Simulation summary

VMn2 (Fd-3m) by HSE06 → electronic density of states near the Fermi level (within about 0.2 eV) 0.671 states/eV per atom